Simulation summary

formula & symmetry & theory & splitting of the top two valence bands [eV] \\
\hline
Lu3Y13O24 & P1 & r²SCAN & 0.00 \\
monoclinic C9H6BrNO & P21/c & r²SCAN+rVV10 & 0.00 \\
rhombohedral PbAg2BaCl6 & R3 & r²SCAN+rVV10 & 0.00 \\
monoclinic BeNaH3 & P21/c & r²SCAN & 0.00 \\
orthorhombic CsNO3 (cesium nitrate) & Pmmn & r²SCAN & 0.00 \\
monoclinic CdRbAsO4 & P21/m & r²SCAN & 0.00 \\
tetragonal Ta2SrFr2O7 & I4/mmm & r²SCAN & 0.00 \\
cubic ThSrF6 & Fm-3m & r²SCAN & 0.00 \\
monoclinic C2H8AuClN4S2 & C2/c & r²SCAN+rVV10 & 0.13 \\
C7H16NPSi & P21/m & r²SCAN+rVV10 & 0.03 \\
cubic YKFr2Cl6 & Fm-3m & r²SCAN+rVV10 & 0.00 \\
orthorhombic Ca3GeSe4 & Pmm2 & r²SCAN+rVV10 & 1.46 \\
orthorhombic Ba2GeS4 & Ama2 & r²SCAN+rVV10 & 0.01 \\
monoclinic ScErO2Se & P21/m & r²SCAN & 0.29 \\
C10H14B2Cl4N2O4Pd & P-1 & r²SCAN+rVV10 & 0.01 \\
monoclinic Rb6Ge2O7 & P21/c & r²SCAN & 0.00 \\
triclinic Ta2Li8O9 & P-1 & r²SCAN & 0.00 \\
rhombohedral PaNa7O6 & R3 & r²SCAN & 0.00 \\
orthorhombic ThAuRbSe3 & Cmcm & r²SCAN+rVV10 & 0.25 \\
KBi(SO4)Cl2 & P212121 & r²SCAN & 0.00 \\
monoclinic InNaRbBr3 & P21/m & r²SCAN+rVV10 & 0.26 \\
orthorhombic NpNa2CsO5 & Immm & r²SCAN & 0.27 \\
tetragonal CdThAs2O8 & I-4m2 & r²SCAN & 0.00 \\
rhombohedral BiLi2RbI6 & R-3 & r²SCAN+rVV10 & 0.03 \\
triclinic C6H9BrN2O6P2 & P-1 & r²SCAN+rVV10 & 0.02 \\
monoclinic KScP2O7 (potassium scandium diphosphate) & P21/c & r²SCAN & 0.00 \\
monoclinic C17H14O2 & Cc & r²SCAN+rVV10 & 0.19 \\
Ba3GaAs3 & Cmce & r²SCAN+rVV10 & 0.00 \\
monoclinic HgTlCsBr4 & P21/m & r²SCAN+rVV10 & 0.00 \\
triclinic C13H15FO2 & P-1 & r²SCAN+rVV10 & 0.00 \\
rhombohedral ScAlO3 (scandium aluminate) & R-3 & r²SCAN & 0.04 \\
C18H10F2N2O4 & P-1 & r²SCAN+rVV10 & 0.36 \\